Calculated properties

r2SCAN+U gives tapiolite-(Mn) (MnO₆Ta₂) a single-axis rms displacement u_rms (Mn, 298 K) of 0.079 Å, a single-axis rms displacement u_rms (Ta, 298 K) of 0.068 Å and a single-axis rms displacement u_rms (O, 298 K) of 0.077 Å.
DFT-r2SCAN gives α-B₃NdO₆ a single-axis rms displacement u_rms (Nd, 298 K) of 0.065 Å, a single-axis rms displacement u_rms (B, 298 K) of 0.070 Å and a single-axis rms displacement u_rms (O, 298 K) of 0.086 Å.